Computed values

crystal & system & theory & theoretical electronic band gap [eV] \\
\hline
RbIF & (101) surface slab, ~8 Å thick, indexed on the ordered crystal's axes, outermost Rb replaced by K & HISS & 3.06 \\